{"compound": "orthorhombic BaScAgSe₃", "space_group": "Cmcm", "system": "constrained to the BaYAgSe₃ lattice", "method": "DFT-PBEsol", "lowest zone-center optical phonon frequency (negative if imaginary) [1/cm]": 39.05}